Task: estimate the r²SCAN+rVV10 result for a WSe2 6-layer with stacking sequence AbA/BcB/CaC/BcB/AbA/BcB (registry given bottom first, anions in caps) (remark: not checked against measurements).
Answer: layer 5 character of the conduction-band minimum (bottom layer = 1) 30 % and layer 6 character of the conduction-band minimum (bottom layer = 1) 10 %